1. Pb2ZnSeS2 (C2/c), at the lattice parameters of Pb2SnSeS2: DFT-PBEsol lowest ω_opt(Γ) (< 0 if imaginary) -137.8 cm^-1